First-principles data

crystal & symmetry & theory & volume [Å³/atom] \\
\hline
monoclinic molybdenum tantalum arsenide MoTaAs₃ & C2/m, no. 12 & PET-MAD-S 1.6 (machine-learned potential) & 18.5 \\